[r2SCAN molecular dynamics] a-HfO2 with 6.7 OH per nm², modified by swapping OH for Cl at 5.0 per nm², recoil ejection of HfCl from the surface, HfCl given 13.25 eV along the outward surface normal as one unit, bound by 3 Hf-O and 2 Hf-Cl bonds, Hf 2.36 Å beneath the top atom, 1.19 nm² cell, T = 0 K, one MD run, leaving fragment counted as the kicked atoms and any ligands that stayed on them, without those that detached (remark: may be off, as the trajectory didn't conserve energy well; a learned potential made the glass): height gained by the departing fragment at t = 14.8 fs = 0.50 Å, height gained by the departing fragment at t = 32.8 fs = 1.04 Å, height gained by the departing fragment at t = 52.3 fs = 1.51 Å, height gained by the departing fragment at t = 79.23 fs = 2.01 Å, height gained by the departing fragment at t = 115.23 fs = 2.51 Å, height gained by the departing fragment at t = 154.23 fs = 3.01 Å
[r2SCAN molecular dynamics] reconstructed amorphous InGaZnO4 with OH, plus 3.4 HF per nm², recoil ejection of ZnF from the surface, collective outward surface-normal recoil of 8.927 eV on ZnF with its co-shared ligands, 3 Zn-O and 1 F-Zn substrate bonds, Zn 1.29 Å below the highest atom, 1.16 nm² cell, 0 K, one trajectory, ejecta = kicked atoms and ligands that came along, less those that separated (remark: may be off, as the trajectory didn't conserve energy well; a learned potential made the glass): height gained by the departing fragment at t = 11.8 fs = 0.53 Å, height gained by the departing fragment at t = 23.8 fs = 1.03 Å, height gained by the departing fragment at t = 35.8 fs = 1.50 Å, height gained by the departing fragment at t = 50.8 fs = 2.04 Å, height gained by the departing fragment at t = 67.3 fs = 2.53 Å, height gained by the departing fragment at t = 88.3 fs = 3.02 Å